Computed values

Within DFT-r2SCAN, Ni5SbAs (space group P4/mmm) is found to have a V/N of 12.8 A^3/atom. Mg3Pd2Zn3 (space group Cmcm) was studied in DFT-r2SCAN, where its V/N equals 16.4 A^3/atom. Re6P13 (space group R-3) was studied in DFT-r2SCAN, where its V/N equals 15.7 A^3/atom. Within DFT-r2SCAN, Ba2Pd2Ag15 (space group R-3m) is found to have a V/N of 20.2 A^3/atom.